According to HSE06 hybrid DFT, TaW3Te8 (P-6m2) (remark: doubtful) has a DOS near E_F (about ±0.4 eV) of 0.177 states/eV per atom.

At the SevenNet-l3i5+D3(BJ) (machine-learned potential) level, monoclinic C₁₈H₁₆Se₂ (#14) shows an E_f of 0.0 eV atom⁻¹.

At the PBEsol+DMFT level, tetragonal FeNiCu₂ (#119) shows a calculated energy band gap of 0.0 eV.

According to MACE-MPA-0 (machine-learned potential), Fe5Mn3 (I4/mmm) has a wavenumber of the lowest-lying optical phonon at the Brillouin zone centre (negative if imaginary) of 136.7 cm-1.

According to MACE-MPA-0 (machine-learned potential), trigonal TaNb₂MoCo₈ (#156) has a c44 of 66.67 GPa, a Poisson's ratio from the Hill-averaged bulk and shear moduli of 0.343, a polycrystalline longitudinal sound velocity of 5.576 km s⁻¹, a v_t (polycrystal) of 2.724 km s⁻¹ and a θ_D from the mean sound velocity of 390.9 K.

At the r2SCAN meta-GGA level, tetragonal Ru₃ZnSi₂ (#123) (at 3 GPa) shows a relative change in volume ΔV/V_0 of -1.206 %.

According to MACE-MPA-0 (machine-learned potential), tetragonal La₂HfRh₄Ge₃ (#115) has a wavenumber of the lowest-lying optical phonon at the Brillouin zone centre (negative if imaginary) of 46.68 cm-1.

At the DFT (PBEsol) level, monoclinic AgNiI₄ (#5) (+4.5% shear strain between [010] and [100]) shows a maximum local spin moment of 1.110 μ_B, an elastic strain energy of 1.416 meV/atom and a τ_shear of 0.299 GPa.

At the DFT (PBEsol) level, tetragonal Tl₂AsBi (#122) (-1.2% biaxial strain in the (110) plane) shows an atomic volume of 35 Å³ per atom.

According to SG4, rhombohedral Pb₄SnSe₅ (#166) (at 4.5 GPa) has an atomic volume of 26 Å³ per atom.

At the HSE06 hybrid DFT level, SnHgSe2 (P3m1) (remark: doubtful: it includes the strain energy of another functional's geometry) shows an E_f of -0.2 eV atom⁻¹.

At the r2SCAN+D3(BJ) level, triclinic C₁₄H₁₂O₈S₄ (#2) (+1% uniaxial strain along [001], other dimensions held) shows a calculated energy band gap of 0.9 eV.

According to optB88-vdW, monoclinic RbKCu₄Cl₄I₂ (#6) (+3% biaxial strain in the (100) plane) has an electron band mass of 0.37 m0.

At the DFT-LDA level, triclinic ReTe₂Cl₁₂ (#2) shows a total magnetic moment per atom of 0.2 μB per atom.

At the HSE06 hybrid DFT level, orthorhombic Cd₃SiO (#74) shows a calculated energy band gap of 0.0 eV.

At the SevenNet-0 (machine-learned potential) level, trigonal Pd₂AgCu₂In (#156) (remark: without LO-TO splitting) shows a highest phonon wavenumber at q = 0 (without LO–TO splitting) of 181 cm-1.

At the HSE06 hybrid DFT level, tetragonal SrRh₂SiGe (#129) shows an E_f of -0.9 eV atom⁻¹.

At the DFT (PBEsol) level, CaAl2Te4 (I422) shows an orientationally averaged effective hole mass (harmonic average) of 0.273 m0, an arithmetic mean of the Voigt and Reuss shear moduli of 16.47 GPa, an aggregate Young's modulus Y (VRH) of 41.96 GPa, a c11 of 39.11 GPa and a c12 of 26.57 GPa.

According to MS-PBEl, Mo3Si4C7 (R3m) (remark: doubtful: the average over energy may be far from the value at the Fermi level itself, and can even change the other way) has a DOS near E_F (about ±0.4 eV) of 0.344 states/eV per atom.

According to PET-MAD-S 1.6 (machine-learned potential), cubic PtPdSb₄ (#227) has an E_f of -0.1 eV atom⁻¹.

At the SevenNet-0+D3(BJ) (machine-learned potential) level, trigonal Cd₃Zn₅S₆Te₂ (#156) (+0.8% biaxial strain in the (0001) plane) shows an atomic volume of 24 Å³ per atom.

According to HSE06+D3, monoclinic AlAsSe (#11) has a calculated energy band gap of 1.8 eV.

At the r2SCAN+rVV10 level, trigonal WMo₃S₄Se₂Te₂ (#156) (P3m1 order with 8% unlike pairs) (remark: doubtful: it includes the strain energy of another functional's geometry) shows an energy relative to the P3m1 ordering with 0% unlike pairs of -0.898 meV/atom.

According to vdW-DF-cx, cubic La₃RuSn (#221) has an E_f of -0.4 eV atom⁻¹.